{"formula": "Sc6RuP2", "sg": "P-62m", "xc": "DFT-PBEsol", "formation energy per atom [eV/atom]": -0.87}
{"formula": "Ge4 La3 Pd1 Pt1", "sg": "Cm", "xc": "DFT-r2SCAN", "near-Fermi-level density of states (DOS, window half-width ≈ 0.4 eV) [states/eV per atom]": 0.489, "mixing energy relative to La3Pt2Ge4 and La3Pd2Ge4 in the C2/m structure [meV/atom]": 0.794}
{"formula": "In1 Sn3(100) surface", "sg": "I4/mmm", "case": "7.0 Å slab", "xc": "DFT-HSE06", "work function Φ [eV]": 3.98}
{"formula": "SnGeSe2Te2", "sg": "P1", "xc": "DFT-PBEsol", "remark": "doubtful: the cell and its end members may not have kept one structure", "mixing energy relative to GeSeTe and SnSeTe in the C2 structure [meV/atom]": 8.566}
{"formula": "Fe3 Ge1 Sn2", "sg": "P6/mmm", "case": "indium dopant on a germanium site, 1 out of 6", "xc": "PBEsol+DMFT", "remark": "not the ground state", "largest lasting magnetic moment of any d shell in the paramagnetic regime [Bohr magnetons]": 1.838, "max. instantaneous d moment [Bohr magnetons]": 2.315}
{"formula": "Co1 Rh2 Ru1", "sg": "P4/mmm", "case": "neutral cobalt vacancy defect, 32-atom simulation cell, with respect to the elemental phases", "xc": "SevenNet-0 (machine-learned potential)", "formation energy E_f [eV]": 0.78}
{"formula": "Ga2 In1 N5 Sc2(001) surface", "sg": "C2/m", "case": "9.9 Å slab", "xc": "DFT-r2SCAN", "electron affinity χ [eV]": 4.58}
{"formula": "Ba1 In6 Mg2 Sr1", "sg": "C222", "xc": "PET-OMat-S (machine-learned potential)", "GH [GPa]": 19.51, "polycrystalline Young's modulus (Hill) [GPa]": 49.17, "highest zone-center phonon frequency of the computed cell [cm⁻¹]": 195.2, "mixing energy relative to SrMgIn3 and BaMgIn3 in the I-4m2 structure [meV/atom]": 2.810, "νH": 0.260, "vL (polycrystal) [km/s]": 3.340}
{"formula": "Cs3F2Cl", "sg": "P-3m1", "case": "(10-10) surface, 11.4 Å film", "xc": "DFT-HSE06", "theoretical smallest valence-to-conduction band gap at the same k-point [eV]": 5.353}
{"formula": "Ba7Sb4O", "sg": "C2/m", "case": "(010) surface, 8.5 Å film", "xc": "HISS+SOC", "electron affinity χ [eV]": 2.24}
{"formula": "TaW3S2Se6", "sg": "Pmm2", "case": "Cl substituting for Se (site 1 of 3), 1 in 12", "xc": "r2SCAN+rVV10", "substitutional energy [eV]": 0.25}
{"formula": "Ge3 Si3 Ta2 W1(001) surface", "sg": "C2", "case": "6.6 Å slab", "xc": "DFT-PBEsol", "work function Φ [eV]": 4.19}
{"formula": "Nb2VMo", "sg": "Fm-3m", "case": "(110) surface, 6.7 Å film", "xc": "BLYP", "remark": "doubtful: it includes the strain energy of another functional's geometry", "surface energy [J m⁻²]": 1.91}
{"formula": "Cd6 S5 Se1", "sg": "P2/m", "case": "phosphorus dopant on a selenium site, 1 out of 4", "xc": "WC", "theoretical electronic gap between occupied and empty levels [eV]": 0.000}
{"formula": "Al3 Fe2 Ir1", "sg": "P4/mmm", "xc": "DFT-PBEsol", "bulk modulus K [GPa]": 208}
{"formula": "Bi10 Se3", "sg": "R-3m", "case": "tellurium dopant on a selenium site (3-fold site), 1 out of 12", "xc": "r2SCAN+D3(BJ)", "substitutional energy [eV]": 0.25}